Calculated properties

Task: estimate the r²SCAN result for Cu2InAlS4 in I-42m.
Answer: E_form -0.81 eV atom⁻¹

Q: What does PET-OMat-S (machine-learned potential) give for Zr2WCr3 in R-3m?
A: The E_form is -0.04 eV atom⁻¹.

Task: estimate the MACE-MPA-0+D3(BJ) (machine-learned potential) result for W2S3Se in P2/m.
Answer: E_form -0.86 eV atom⁻¹

Q: What does r²SCAN give for Cd2Zn8Se3S5Te2 in C2?
A: The E_form is -0.79 eV atom⁻¹.

Task: estimate the r²SCAN result for Ba3Al2GeSi in C2/c.
Answer: E_form -0.52 eV atom⁻¹

Q: What does PET-OMAD-S (machine-learned potential) give for Sc3PdPt2Sn3 in P-62m?
A: The E_form is -1.01 eV atom⁻¹.

Task: estimate the PBEsol result for KInGe2O6 in C2/c.
Answer: E_form -1.77 eV atom⁻¹

Task: estimate the HSE06 result for MgMoO4 in P4/nbm.
Answer: E_form -2.21 eV atom⁻¹
In experiments on MgMoO4 (C2/m), the formation enthalpy is -329.9 kcal/mol (298 K).

Q: What does r²SCAN give for LaPt2Zn2 in I4/mmm?
A: The E_form is -0.90 eV atom⁻¹.

Q: What does MACE-MPA-0 (machine-learned potential) give for KSr2RuO5 in Immm (remark: not the ground state)?
A: The E_form is -2.07 eV atom⁻¹.

Task: estimate the PET-OMat-S (machine-learned potential) result for Sc2Ge2Se5 in Cm.
Answer: E_form -1.00 eV atom⁻¹

Q: What does LDA give for Zn4Cd6SeSTe8 in P1 (remark: doubtful: it includes the strain energy of another functional's geometry)?
A: The E_form is -0.33 eV atom⁻¹.